At the LDA level, InLa3O3 [C2/m, #12] (remark: doubtful) shows a density of states within about 0.4 eV of the Fermi energy of 0.285 states/eV per atom. According to GGA-PBEsol, neutral selenium on the tin site (Se_Sn) (next to 2 S, 2 Se and 2 Te) in ordered SnS0.5Se0.5Te [C2/m, #12] (36-site supercell) has a density of states within about 0.4 eV of the Fermi energy of 0.313 states/eV per atom. At the r²SCAN level, Co8Pd [I4/mmm] shows a density of states within about 0.4 eV of the Fermi energy of 0.787 states/eV per atom, a spin polarisation near the Fermi level of -69.73 % and a maximum site-projected spin moment of 1.905 Bohr magnetons. According to HISS, a neutral vacancy on the nitrogen sublattice (V_N) in Ti6CN2O3 [P-1, #2] (36-site supercell) has a density of states within about 0.4 eV of the Fermi energy of 0.333 states/eV per atom. According to rVV10, molybdenum-site scandium (Sc_Mo) (site 2 of 2) in Mo3TaSe8 [Imm2, #44] (1 of 6 replaced) has a density of states within about 0.4 eV of the Fermi energy of 0.618 states/eV per atom. According to GGA-PBEsol, nitrogen-site oxygen (O_N) (site 3 of 4) in W3Ta3C2N4 [P3m1, #156] (1 of 16 replaced) has a density of states within about 0.4 eV of the Fermi energy of 0.238 states/eV per atom. At the GGA-PBEsol level, Te substituting for Sb in BaZn2Sb2 [I4/mmm] (1 in 10) shows a density of states within about 0.4 eV of the Fermi energy of 0.165 states/eV per atom. At the HSE level, Ti2N2S [P6_3/mmc, #194] shows a density of states within about 0.4 eV of the Fermi energy of 0.012 states/eV per atom. According to M06-SX, SnPtMg [P-62m, #189] has a density of states within about 0.4 eV of the Fermi energy of 0.261 states/eV per atom. According to r²SCAN, selenium-site bromine (Br_Se) in SnHf4C2Se [P-6m2, #187] (1 of 4 replaced) has a density of states within about 0.4 eV of the Fermi energy of 0.286 states/eV per atom. According to r²SCAN, iron-site cobalt (Co_Fe) (next to 8 Fe) in D03 GaFe3 (1 of 24 replaced) has a density of states within about 0.4 eV of the Fermi energy of 0.743 states/eV per atom, a spin polarisation near the Fermi level of -55.61 %, a total magnetic moment per cell of 60.67 Bohr magnetons and a maximum site-projected spin moment of 2.749 Bohr magnetons. At the r²SCAN+D3(BJ) level, Cu2AuY3Mg3 [P31m, #157] shows a density of states within about 0.4 eV of the Fermi energy of 0.802 states/eV per atom. At the GGA-PBEsol level, neutral oxygen at an interstitial site (O_i) in Mo2HfN3 [P6_322, #182] (36-site supercell) shows a density of states within about 0.4 eV of the Fermi energy of 0.353 states/eV per atom. According to r²SCAN, Ag substituting for Ni (site 2 of 4) in MnPt2Ni5 [Pmmm] (1 in 20) has a density of states within about 0.4 eV of the Fermi energy of 0.853 states/eV per atom, a spin polarisation near the Fermi level of -56.40 %, a total magnetic moment per cell of 33.16 Bohr magnetons and a maximum site-projected spin moment of 3.848 Bohr magnetons. According to r²SCAN, Cu2Ti3O [P4_132, #213] has a density of states within about 0.4 eV of the Fermi energy of 0.908 states/eV per atom. At the GGA-PBEsol level, Rh4YSm3 [Im-3m, #229] shows a density of states within about 0.4 eV of the Fermi energy of 3.161 states/eV per atom, a spin polarisation near the Fermi level of 83.99 %, a maximum site-projected spin moment of 5.408 Bohr magnetons and an excess enthalpy over a mechanical mixture of Pm-3m SmRh and Pm-3m YRh of 14.67 meV/atom. According to WC, hcp elemental silver [P6_3/mmc, #194] has a density of states within about 0.4 eV of the Fermi energy of 0.281 states/eV per atom. According to GGA-PBEsol, B substituting for Ni in Fe2Co3Pt2Ni [C2] (1 in 4) has a density of states within about 0.4 eV of the Fermi energy of 0.972 states/eV per atom, a spin polarisation near the Fermi level of -38.74 %, a total magnetic moment per cell of 45.99 Bohr magnetons and a maximum site-projected spin moment of 2.805 Bohr magnetons. According to r²SCAN, Co7Fe5 [P3m1, #156] has a density of states within about 0.4 eV of the Fermi energy of 0.944 states/eV per atom, a spin polarisation near the Fermi level of -72.24 % and a maximum site-projected spin moment of 2.670 Bohr magnetons. At the GGA-PBEsol level, a neutral vacancy on the cobalt sublattice (V_Co) in NiCo3 [P6_3/mmc, #194] (24-site supercell) shows a density of states within about 0.4 eV of the Fermi energy of 0.935 states/eV per atom, a spin polarisation near the Fermi level of -54.77 %, a total magnetic moment per cell of 31.6 Bohr magnetons and a maximum site-projected spin moment of 1.731 Bohr magnetons. At the HSE12 level, magnesium-site cadmium (Cd_Mg) (14-fold site) in La4Mg3Ge [P4/mmm, #123] (1 of 12 replaced) shows a density of states within about 0.4 eV of the Fermi energy of 0.664 states/eV per atom. At the HSEsol level, Ru2La2CGe2 [C2/m, #12] shows a density of states within about 0.4 eV of the Fermi energy of 0.341 states/eV per atom. According to GGA-PBEsol, the neutral osmium self-interstitial (Os_i) in OsPbO3 [I4_1/amd, #141] (40-site supercell) has a density of states within about 0.4 eV of the Fermi energy of 0.531 states/eV per atom. According to LDA, Mg2CoRhSi [Pmc21] has a density of states within about 0.4 eV of the Fermi energy of 0.508 states/eV per atom.